DFT results

Within r²SCAN+rVV10, TlAsO2 in #9 is found to have a shear modulus of 9 GPa and a modulus of elasticity in tension of 25 GPa.
Zn2GeTe4 in I-42m was studied in AMSET without the carriers' screening of phonons (r²SCAN's bands fitted to HSE06's, with spin-orbit coupling), where its hole mobility at 600 K (AMSET) equals 44 cm2/V·s, its thermoelectric power from AMSET for 10¹⁹ holes/cm³ at 600 K equals 385 uV/K, its hole mobility μh at 600 K along the second-highest-mobility axis (AMSET) equals 43 cm2/V·s, its Fröhlich scattering rate for holes in the pristine material at 600 K equals 62.1 per ps, its ratio of POP to total scattering rate for holes in the pristine crystal at T = 600 K equals 88 % and its AMSET electrical conductivity at 600 K for a hole concentration of 10¹⁹ cm⁻³ equals 55 S/cm.
AgZnInTe3 in #8 was studied in r²SCAN+rVV10, where its magnetization M equals 0.0 μ_B/atom.
calcium selenite (CaSeO3) in #62 was studied in r²SCAN, where its computed Eg equals 4.7 eV.
Within Boltzmann equation in r²SCAN+rVV10, chalcopyrite silver gallium telluride is found to have a Wigner coherence term as a fraction of the total lattice thermal conductivity at 300 K (r2SCAN, Boltzmann transport) of 5.75 %, a ratio of κL in the most conductive direction to that in the least conductive at 300 K (Boltzmann transport, r²SCAN) of 1.04, a lowest principal lattice thermal conductivity at 300 K from the phonon Boltzmann equation with r2SCAN force constants of 1.53 W m⁻¹ K⁻¹, a mean fractional phonon linewidth at T = 300 K from r²SCAN Boltzmann transport calculations of 3.32 % and a κl,avg (300 K, phonon BTE, r2SCAN) of 1.57 W m⁻¹ K⁻¹. In experiments on it, the thermal conductivity is 1 W/(m K) (chalcopyrite, 300 K).
Within r²SCAN, the (0 0 1) surface of CaGe3Se4 in #6 (remark: may be polar) is found to have a surface energy per unit area of 0.2 J m⁻².
Within HSE, YPdF6 in #2 is found to have a computed Eg of 2.9 eV.
Within r²SCAN, the (10-10) surface of monocalcium aluminate (CaAl2O4) in #173 is found to have a surface energy per unit area of 1.6 J m⁻².
Within r²SCAN+rVV10, ordered Hg0.5Cd0.25Zn0.25S in #121 is found to have a computed lowest direct bandgap of 0.75 eV.
Within DD-RSH-CAM with spin-orbit coupling, wurtzstannite Cu2HgGeS4 is found to have a computed Eg of 1.6 eV. Experimentally, it has a band gap of 1.6 eV (high-temperature orthorhombic).
ordered CuGaSe1.5S0.5 in #5 was studied in HSE, where its magnetization M equals 0.0 μ_B/atom.
Within r²SCAN, BaRhSn in #62 is found to have a magnetization M of 0.0 μ_B/atom.